First-principles data

PbBeF4 (I41/a); DD-r2SCANH with spin-orbit coupling; excess of the least direct gap over the band gap by DD-r2SCANH 0.08 eV